{"formula": "diamond cubic Si", "sg": "Fd-3m", "case": "Se on Si's site next to interstitial O, net spin 0 μB at charge +2 and 1 μB at charge +1", "xc": "DD-r2SCAN", "remark": "such barriers missed their lab check, and real ones can be far lower", "Marcus-theory energy barrier to electron capture, initial charge +2 [eV]": 1.78, "hole capture barrier Eb (classical, CCD, initial charge state q = +1) [eV]": 1.22, "non-radiative hole-capture barrier by Marcus theory, starting from charge state +1 [eV]": 1.14}
{"formula": "gas-phase protolysis Ru(C2H5)Cp(CO)2 + HN(CH3)2 → Ru(N(CH3)2)Cp(CO)2 + C2H6", "xc": "PW6B95-D3(BJ)//ωB97X-D3(BJ)", "remark": "the same calculation in ωB97M-V missed its lab check on activation energies", "singlet TS enthalpy relative to isolated reactants (T = 298 K) [kJ/mol]": 220.2}
{"formula": "amorphous In2O3", "case": "O atom (of a hydroxyl; neighbours In at 2.16 Å (which has 5 O), In at 2.43 Å (6 O), In at 2.44 Å (6 O); H at 0.978 Å; 0.98 Å from the defect) at interstitial H (charge -1; as a hydroxyl; nearest metals In at 2.7 Å, In at 2.7 Å, In at 2.8 Å, In at 3.0 Å and In at 3.1 Å)", "xc": "r²SCAN", "remark": "not checked against measurements; a learned potential made the glass; it may ionize in a larger cell; metals trap two of the electrons, and in HSE06 such forms are almost never as stable as charge +1; without the cell's charged background, about 0.2 eV higher per unit of positive charge; with the core hole its sign may differ", "O 1s binding energy shift in the initial-state approximation, relative to the O mean in the pristine film [eV]": 0.50, "initial-state O 1s core-level binding energy shift relative to the same atom in the defect-free structure [eV]": 0.62}
{"formula": "tetragonal ZrO2 (P42/nmc) with cation sites 12.5% occupied by Ta and 3.12% vacant as charge compensation", "case": "stress-free, one quasi-random Zr27Ta4O64 cell", "xc": "HSE06 on r2SCAN+rVV10 geometries", "remark": "the same calculation in r2SCAN+rVV10 missed its lab check", "energy relative to the polar orthorhombic Pca2_1 phase [meV per formula unit]": 21.1}
{"formula": "a-InGaO (In:Ga = 1:2)", "case": "O atom (bonded to 1 In and 2 Ga; 3.14 Å from the defect) at an O vacancy (charge 0; the missing O was bonded to 4 Ga; nearest metals Ga at 1.8 Å, Ga at 2.1 Å, Ga at 2.3 Å, Ga at 2.3 Å and Ga at 3.2 Å)", "xc": "HSE06 on r2SCAN geometries", "remark": "such values missed their lab check; a learned potential made the glass", "C_Q(¹⁷O) [MHz]": 4.41}
{"formula": "gas-phase reaction CrF3 → CrF2 + F", "xc": "a collision-limit estimate on r2SCAN-D4//PBE0-D3(BJ)", "remark": "not checked against measurements", "maximum possible log10 k∞ at 200 °C, k∞ in s⁻¹": -34.7, "maximum possible log10 k∞ at 300 °C, k∞ in s⁻¹": -25.7, "maximum possible log10 k∞ at 400 °C, k∞ in s⁻¹": -19.3}
{"formula": "gas-phase dissociation TiF(NMe2)⁺ → TiF + NMe2⁺", "xc": "ωB97M-V//ωB97X-D3(BJ)", "remark": "not checked against measurements; unsure, as CCSD(T) disagrees; a ground state's spin is unsure; the ion is taken intact, though it has a lower isomer", "E_diss at 0 K [eV]": 5.77}
{"formula": "InGaZnO4 quenched into the amorphous state at 270 K ps⁻¹", "case": "Zn atom (bonded to 4 O at 1.90 to 2.04 Å), defect-free, quenched sample 5", "xc": "HSE06 on r2SCAN geometries", "remark": "such values missed their lab check; a learned potential made the glass", "QCC C_Q for Zn-67 [MHz]": 17.7}
{"formula": "monoclinic HfO2", "sg": "P21/c", "case": "W on Hf's site next to interstitial H, in its lowest form at each charge", "xc": "HSE06", "remark": "not checked against measurements", "ε(0/+1) − Ev [eV]": 3.46, "∂(ε(+1/0) − E_VBM)/∂P [meV/GPa]": -10, "pressure derivative of the (+1/0) level depth below the conduction-band minimum [meV/GPa]": 11}
{"formula": "electron-induced dipolar dissociation of gaseous Ta(SH)4 into Ta(SH)3⁺ and SH⁻", "xc": "CCSD(T)//ωB97X-D3(BJ)", "remark": "not checked against measurements", "thermodynamic energy threshold E_thr at 0 K [eV]": 8.47}
{"formula": "free pair of neutral vanadium and hafnium atoms", "case": "lowest electronic state found, relative to the separate atoms", "xc": "scalar-relativistic PBE0", "remark": "not checked against measurements; lacks spin-orbit coupling, which matters here", "interaction potential at an internuclear distance of 1 Å [eV]": 123.9, "interaction potential at an internuclear distance of 1.1 Å [eV]": 75.07, "interaction potential at an internuclear distance of 1.2 Å [eV]": 45.03, "interaction potential at an internuclear distance of 1.3 Å [eV]": 26.42, "interaction potential at an internuclear distance of 1.4 Å [eV]": 14.98, "interaction potential at an internuclear distance of 1.5 Å [eV]": 7.855}
{"formula": "bare AlN(10-10)", "case": "band of the symmetric N-C stretch of CH3 bonded to N (mixed with the rock of CH3 bonded to N; one mode per cell) at the reacting site after the step SiMe3(NMe2) → SiMe3* + NMe2*, 0.9 nm² cell", "xc": "rev-vdW-DF2", "remark": "the product may have lower forms", "average length of the stretching bonds [Å]": 1.450}
{"formula": "C dangling bond back-bonded to three Si atoms near the Al2O3/4H-SiC(0001) interface", "case": "1.1 Å into the 4H-SiC from interface 2, the C face, (000-1), of 4H-SiC against Al2O3", "xc": "HSE06", "remark": "one site in one model; this method failed its lab check", "position of the 0/-1 charge transition level relative to the valence-band maximum of 4H-SiC [eV]": 1.27, "(0/-1) level below EC of 4H-SiC [eV]": 1.87, "ε(0/-1) − E_VBM, a-Al2O3 [eV]": 3.74, "conduction band minimum of amorphous Al2O3 minus the (0/-1) charge transition level [eV]": 1.70}
{"formula": "rutile SnO2", "sg": "P42/mnm", "case": "Sc on Sn's site, in the growth that favours it most, with chemical potentials relative to the elements of -8.01 eV for Sc and -3.41 eV for Sn", "xc": "r2SCAN with HSE06 band edges", "remark": "not checked against measurements", "formation energy at the VBM for charge state +1 [eV]": 2.16, "formation energy at the VBM for charge state -1 [eV]": 2.94, "defect formation enthalpy with the Fermi energy at midgap [eV]": 1.52}
{"formula": "dissociative electron ionisation of an isolated Rh(C2H4)(CO) molecule into Rh(C2H4)⁺, neutral CO and 2 outgoing electrons", "xc": "CCSD(T)//ωB97X-D3(BJ)", "remark": "not checked against measurements", "thermodynamic energy threshold E_thr at 0 K [eV]": 8.89}
{"formula": "Ti2N", "sg": "P42/mnm, #136", "case": "tantalum diffusing by the vacancy mechanism, on Ti's site, paired with a vacancy of Ti", "xc": "r²SCAN", "remark": "this method missed its lab check", "activation energy of diffusion at a fixed vacancy concentration [eV]": 2.99}
{"formula": "reaction hfac* → CF3CCHC(CF3)O* + O* on Al-terminated θ-CuAl2(001)", "case": "hfac: hexafluoroacetylacetonate", "xc": "rev-vdW-DF2", "remark": "the surface itself rearranges", "r(C···O) of the scissile bond in the transition structure [Å]": 1.89, "magnitude of the imaginary frequency at the transition state in the rigid-slab approximation [1/cm]": 290, "net Bader charge on the adsorbate in the activated complex [e]": -4.07, "ZPE(TS) − ZPE(reactant state) [eV]": -0.03}
{"formula": "InAl7N8", "sg": "Cm, #8", "case": "point defect Ni_{Al}, an ordered alloy, on the 2a site with 4 N neighbours at a mean 1.91 Å", "xc": "HSE06", "remark": "this method missed its lab check on levels", "zero-phonon line for electron capture in charge state 0 [eV]": 2.70, "lattice reorganization energy λ (e⁻ capture, initial q = 0) [eV]": 0.65, "average phonon energy ⟨ħω⟩ for electron trapping at a defect of charge 0 [meV]": 84, "Huang–Rhys factor (lower bound) for electron capture in the 0 charge state": 7.7, "classical CC-diagram barrier to nonradiative electron trapping by a defect of charge 0 [eV]": 1.62, "peak photon energy emitted if electron capture by the 0 charge state is radiative [eV]": 2.05}
{"formula": "Ir(111) with 1.0 F per nm² on its terrace", "case": "etch step *Ir + *F → IrF(g) (the Ir is an adatom, and takes F from the terrace), 1.02 nm² cell", "xc": "r2SCAN+rVV10", "remark": "not checked against measurements; another form of the site takes a further ligand with no barrier; the open-shell product is less sure", "reaction energy to the separated products [eV]": 4.74}
{"formula": "La_W in free-standing monolayer 2H-WSe2", "xc": "dielectric-dependent range-separated hybrid r2SCAN", "remark": "such values missed their lab check", "ε(0/+1) − Ev [eV]": 0.16, "Ec − ε(0/+1) [eV]": 2.42, "Fermi-level position of the +1/0 charge-state transition, with the vacuum level as zero [eV]": -5.61, "ε(−1/0) − Ev [eV]": 1.23, "Ec − ε(−1/0) [eV]": 1.35, "Fermi-level position of the 0/-1 charge-state transition, with the vacuum level as zero [eV]": -4.54}
{"formula": "PO* dissociation to O* and P* on the Ni/Si-terminated NiSi(111) surface", "xc": "harmonic transition-state theory on RPBE//rev-vdW-DF2", "remark": "no saddle, as the path falls straight to the products", "log10(kf/s⁻¹) at 200 °C": 8.4, "log10(kf/s⁻¹) at 300 °C": 9.1, "log10(kf/s⁻¹) at 400 °C": 9.7, "log10 kb (s⁻¹ per site, unit coverages) at 300 °C": 2.9}
{"formula": "atomic chlorine adsorbed as a layer on N/Ti-terminated TiN(100)", "case": "1.07 nm² cell", "xc": "r2SCAN+rVV10//rev-vdW-DF2", "remark": "not checked against measurements; a forced packing, past saturation", "average formation energy per adsorbed species at 13.0 per square nanometre, relative to Cl2 in the gas phase [eV]": -1.47, "average formation energy per adsorbed species at 14.9 per square nanometre, relative to Cl2 in the gas phase [eV]": -0.86}
{"formula": "H2O* on O-precovered Ru(0001), 11.8 O nm⁻²", "case": "1.02 nm² cell", "xc": "rev-vdW-DF2", "remark": "the layer rearranges into a higher form than its reference, and a lower one may exist", "closest O(ads)–Ru(surf) contact [Å]": 2.19, "adsorbate O–H bond length [Å]": 0.98}
{"formula": "amorphous Si3N4 with 4.3 NH2 and 4.3 NH per nm², carrying the product of Mo(PhEt)2 → Mo(PhEt)* + PhEt", "case": "H2 adsorbed, 1.16 nm² cell", "xc": "transition-state theory on HSE06-D3(BJ)//r2SCAN+rVV10", "remark": "not checked against measurements; one patch of a glass that a learned potential made; the precursor's own reaction is doubtful; the slab has a lower form", "log10 of the molecular desorption rate constant in s⁻¹ at 150 °C": 12.6, "log10 of the molecular desorption rate constant in s⁻¹ at 250 °C": 12.7, "log10 of the molecular desorption rate constant in s⁻¹ at 350 °C": 12.8, "log10 of the molecular desorption rate constant in s⁻¹ at 450 °C": 12.8}
{"formula": "vitreous Zn2SiO4", "case": "reaction Si-O + HF → Si-F + H-O of one molecule with one Si-O bond, lowest found in a search over such bonds", "xc": "r2SCAN+rVV10", "remark": "this method missed its lab check on reaction energies; a learned potential made the glass; the search is unsure in glasses with a metal", "energy change on reaction, starting from the free gas and the gas-free glass (negative when favoured) [eV]": -1.14}
{"formula": "asymmetric 85° grain boundary (3 2 -5)/(-2 1 -13) in D023 Al3Zr", "xc": "RPBE", "remark": "not checked against measurements", "grain boundary formation energy [J/m2]": 1.09}
{"formula": "the reaction hfac* + NH3* → Hhfac* + NH2* on Rh(211)", "case": "Hhfac: hexafluoroacetylacetone (enol), hfac: hexafluoroacetylacetonate", "xc": "harmonic transition-state theory on optB88-vdW//rev-vdW-DF2", "remark": "the same calculation in rev-vdW-DF2 missed its lab check on barriers", "log10 kb (s⁻¹ per site, unit coverages) at 300 °C": 3.9}
{"formula": "pristine Mo(110) surface", "case": "reaction SiCl4 → SiCl3* + Cl* (dissociative adsorption), 1.12 nm² cell", "xc": "r2SCAN+rVV10", "remark": "not checked against measurements; other bonds change too", "E(product) − E(separated reactants) [eV]": -6.05}
{"formula": "bcc W", "case": "point defect Mn_{W}", "xc": "r²SCAN", "remark": "the same calculation in PBEsol missed its lab check", "Ω_rel [Å3]": -2.2, "rate of change of formation energy with (110) in-plane biaxial tensile strain [meV/%]": 52, "formation energy change per unit tensile strain under [100] uniaxial stress [meV/%]": 21}
{"formula": "amorphous In-Ga-Zn oxide (In:Ga:Zn = 1:1:2)", "case": "Ga atom (neighbours O at 1.84, 1.85, 1.85 and 1.89 Å; nearest metal Ga at 3.14 Å; 2.69 Å from the defect) at interstitial H (charge 0; as H on metal; nearest metals Zn at 1.7 Å, Zn at 2.3 Å, In at 2.7 Å, Ga at 2.7 Å and Zn at 3.0 Å)", "xc": "LAK on r2SCAN geometries", "remark": "a learned potential made the glass; this form is never the stable one in HSE06", "integrated s spin density within the atom's PAW sphere [electrons]": -0.002, "np↑ − np↓ within the atomic PAW sphere [electrons]": -0.003, "d contribution to the atomic spin moment inside the PAW sphere [electrons]": -0.001}
{"formula": "Cr (single atom) / free-standing pristine 1L 1T-ZrS2", "case": "where it lands", "xc": "r2SCAN+rVV10", "QTAIM charge of Cr [e]": 1.00, "Hirshfeld magnetic moment of Cr [μB]": 3.89, "total magnetic moment [μB]": 4, "shortest Cr–S interatomic distance [Å]": 2.32, "shortest Cr–Zr interatomic distance [Å]": 3.14}
{"formula": "wurtzite GaN with Sc on 16.7% of the cation sites, with the dopants confined to every second basal plane", "case": "stress-free, Ga40Sc8N48 cell", "xc": "HSE06", "remark": "not checked against measurements", "longitudinal acoustic velocity along c (open circuit) [km/s]": 7.73}